DFT results

When K4Na4SOSe2 in I4mm is calculated with DFT-r2SCAN (remark: doubtful: the cell and its end members may not have kept one structure), the formation energy referenced to the P4mm phases of K2Na2SSe and K2Na2OSe is 0.467 meV atom⁻¹.